DFT results

compound	symmetry	case	theory	remark	isotropic part of the ²⁹Si hyperfine tensor [MHz]	axial component b of the ²⁹Si hyperfine tensor (A∥ = a + 2b) [MHz]
beta-silicon nitride	P6_3/m	Au_i center, charge -2, spin 1/2, about Cs symmetry, nucleus: Si with 4 N at 1.74 to 1.79 Å, 2.92 Å from the atom with the most spin	PBEsol on HSE06 geometries	this charge is never the stable one; the isotropic part lacks core polarization	-10.6	-0.73
silicon-I	-	Al_Si–Cr_i, charge 0, spin 5/2, about C3v symmetry, nucleus: Si with 3 Si at 2.34 to 2.39 Å, 1 Al at 2.48 Å and 1 Cr at 2.73 Å, 2.73 Å from the atom with the most spin, mean of 3 alike	PBEsol on HSE06 geometries	the isotropic part lacks core polarization	1.74	-1.89
sinoite (disilicon dinitride oxide)	-	N_O–Va_O, charge +2, spin 1/2, about Cs symmetry, nucleus: Si with 1 O at 1.62 Å and 3 N at 1.71 to 1.73 Å, 3.88 Å from the atom with the most spin, mean of 2 alike	PBEsol on HSE06 geometries	the isotropic part lacks core polarization	1.83	-0.30
monoclinic HfO2	P21/c	N on O's site next to Si on Hf's site, charge 0, spin 1/2, on the O site with 4 Hf at a mean 2.20 Å, about C1 symmetry, nucleus: Si with 3 O at 1.65 to 1.71 Å and 1 N at 1.77 Å, part of the defect, 1.77 Å from the atom with the most spin	r2SCAN on HSE06 geometries	this charge is never the stable one; the isotropic part lacks core polarization	40.2	0.89
4H-silicon carbide	-	Cl_C–Va_Si, 4H polytype, charge 0, spin 1/2, on the hexagonal site of C and the quasi-cubic site of Si, about C1 symmetry, nucleus: Si with 4 C at 1.84 to 1.90 Å, 1.84 Å from the atom with the most spin, the higher in isotropic coupling's size of 2 such	PBEsol on HSE06 geometries	the isotropic part lacks core polarization	18.5	0.20
alpha-quartz SiO2	P3221	Cu on Si's site, charge -1, spin 1, about C2 symmetry, nucleus: Si with 4 O at 1.58 to 1.63 Å, 3.14 Å from the atom with the most spin, mean of 2 alike	r2SCAN on HSE06 geometries	the isotropic part lacks core polarization	0.14	-0.74
zinc-blende SiGe	F-43m	P_Ge–Va_Si, an ordered alloy, charge 0, spin 1/2, about Cs symmetry, nucleus: Si with 4 Ge at 2.39 to 2.41 Å, 2.4 Å from the atom with the most spin, mean of 2 alike	DD-PBE0 on HSE06 geometries	the isotropic part lacks core polarization	-9.24	-4.06
hafnon (hafnium orthosilicate)	-	Va_Hf center, charge -3, spin 1/2, about Cs symmetry, nucleus: Si with 4 O at 1.60 to 1.69 Å, 1.69 Å from the atom with the most spin	r2SCAN on HSE06 geometries	this charge is never the stable one; the isotropic part lacks core polarization	33.0	-0.84